RbKYb2P2 (P4mm); r2SCAN+rVV10; formation enthalpy: -0.96 eV/atom